formula; symmetry; method; formation energy [eV/atom]
SrGa2Al4; Cmmm; HSE06; -0.21